r2SCAN meta-GGA gives a neutral gallium monovacancy (site 4 of 7) in Ga7 P6 Sb1 in R3m, No. 160 (supercell size: 42 atoms) (remark: doubtful) a total spin magnetic moment of the cell of 1 Bohr magnetons.

TM predicts that F substituting for O (next to 2 Ni and 1 Te) in NiTeO4 in P21/c (1 in 24) has a total spin magnetic moment of the cell of 0.926 Bohr magnetons and a maximum local spin moment of 1.633 Bohr magnetons.

DFT (PBEsol) gives substitutional gallium on the zinc site in Ca5 O6 Zn1 in C2/m, No. 12 (1/4 substitution) a total spin magnetic moment of the cell of 1 Bohr magnetons and a maximum local spin moment of 0.303 Bohr magnetons.

r2SCAN meta-GGA predicts that substitutional gallium on the cobalt site in Co1 O6 Pb2 W1 in C2/m, No. 12 (1/4 substitution) (remark: not the ground state) has a total spin magnetic moment of the cell of 8 Bohr magnetons.

BLYP gives substitutional arsenic on the selenium site in antifluorite Na$_2$Se in Fm$\bar{3}$m, No. 225 (1/8 substitution) a total spin magnetic moment of the cell of 1 Bohr magnetons and a maximum local spin moment of 0.650 Bohr magnetons.

DFT (PBEsol) predicts that substitutional zinc on the copper site in Be1 Cu2 I4 in I$\bar{4}$2m, No. 121 (1/10 substitution) has a total spin magnetic moment of the cell of 0.998 Bohr magnetons and a maximum local spin moment of 0.360 Bohr magnetons.

DFT (PBEsol) predicts that substitutional zinc on the boron site in B2 Ba2 O6 Sr1 in R$\bar{3}$m, No. 166 (1/8 substitution) has a total spin magnetic moment of the cell of 0.999 Bohr magnetons and a maximum local spin moment of 0.164 Bohr magnetons.

r2SCAN meta-GGA gives substitutional calcium on the lanthanum site in Ge1 La2 Mg1 O6 in R$\bar{3}$, No. 148 (1/8 substitution) a total spin magnetic moment of the cell of 0.956 Bohr magnetons and a maximum local spin moment of 0.047 Bohr magnetons.

r2SCAN+rVV10 predicts that Cl substituting for O in Sr2MnGe2OS6 in P-421m (1 in 4) (remark: not the ground state) has a total spin magnetic moment of the cell of 19 Bohr magnetons and a maximum local spin moment of 4.259 Bohr magnetons.

DFT-LDA gives Sn substituting for Sc in KScTi2O6 in C2/c (1 in 4) a total spin magnetic moment of the cell of 1 Bohr magnetons and a maximum local spin moment of 0.564 Bohr magnetons.

DFT (PBEsol) predicts that Dy substituting for Gd in GdAlO3 perovskite in Pnma (25% Dy) has a total spin magnetic moment of the cell of 26 Bohr magnetons and a maximum local spin moment of 6.791 Bohr magnetons.

DFT (PBEsol) gives substitutional molybdenum on the titanium site in orthorhombic CaTiO$_3$ in Pnma, No. 62 (x_Mo = 12.5%) (remark: doubtful) a total spin magnetic moment of the cell of 0.444 Bohr magnetons.

DFT (PBEsol) predicts that a neutral oxygen monovacancy (next to 2 Nb and 1 Ti) in ordered Hf$_{0.5}$Ti$_{0.5}$NbO$_4$ in C2, No. 5 (supercell size: 36 atoms) (remark: doubtful) has a total spin magnetic moment of the cell of 1.04 Bohr magnetons.

PBEsol0 predicts that substitutional nitrogen on the oxygen site (6-fold site) in hexagonal perovskite Ba$_3$LaRu$_2$O$_9$ (1/18 substitution) has a total spin magnetic moment of the cell of 7 Bohr magnetons and a maximum local spin moment of 1.559 Bohr magnetons.

r2SCAN meta-GGA gives Co substituting for Au in LaAuO3 in P21/m (1 in 6) a total spin magnetic moment of the cell of 2 Bohr magnetons and a maximum local spin moment of 1.732 Bohr magnetons.

DFT (PBEsol) predicts that substitutional zinc on the manganese site in Ge2 Mn1 in I4/mcm, No. 140 (1/8 substitution) (remark: doubtful: two programs disagree under PBEsol) has a total spin magnetic moment of the cell of 7.271 Bohr magnetons.

r2SCAN+rVV10 gives substitutional bismuth on the tellurium site (next to 1 Cd and 3 Zn) in ordered Mg$_{0.25}$Cd$_{0.25}$Zn$_{0.5}$Te in R3m, No. 160 (1/16 substitution) (remark: doubtful: the moment doesn't fit the electron count, so bands are partly filled on this k-mesh) a total spin magnetic moment of the cell of 0.557 Bohr magnetons and a maximum local spin moment of 0.136 Bohr magnetons.

AM05 gives neutral interstitial nitrogen in Ca3 In1 N3 in Cmcm, No. 63 (supercell size: 28 atoms) a total spin magnetic moment of the cell of 1 Bohr magnetons.

r2SCAN meta-GGA predicts that substitutional lead on the gallium site in F8 Ga2 Ti1 in C2/m, No. 12 (1/6 substitution) has a total spin magnetic moment of the cell of 1 Bohr magnetons and a maximum local spin moment of 0.497 Bohr magnetons.

DFT (PBEsol) gives substitutional scandium on the calcium site in Ca1 O1 (x_Sc = 6.25%) (remark: doubtful: the moment doesn't fit the electron count, so bands are partly filled on this k-mesh) a total spin magnetic moment of the cell of 0.778 Bohr magnetons and a maximum local spin moment of 0.110 Bohr magnetons.

DFT (PBEsol) gives a neutral titanium monovacancy (10-fold site) in Co5 Ti3 in Pbam, No. 55 (supercell size: 32 atoms) (remark: doubtful: two programs disagree under PBEsol) a total spin magnetic moment of the cell of 5.037 Bohr magnetons.

rVV10 predicts that substitutional palladium on the antimony site (site 2 of 3) in Sb1 Te1 in P$\bar{3}$m1, No. 164 (1/24 substitution) (remark: doubtful) has a total spin magnetic moment of the cell of 1.046 Bohr magnetons.

r2SCAN+D3(BJ)-ATM gives substitutional selenium on the bromine site (site 2 of 2) in Br6 K2 Rb1 Sb1 in R3, No. 146 (1/18 substitution) a total spin magnetic moment of the cell of 1 Bohr magnetons and a maximum local spin moment of 0.179 Bohr magnetons.

DFT (PBEsol) predicts that substitutional chlorine on the sulfur site in F1 Gd1 S1 in P4/nmm, No. 129 (1/8 substitution) (remark: doubtful) has a total spin magnetic moment of the cell of 55.22 Bohr magnetons and a maximum local spin moment of 6.850 Bohr magnetons.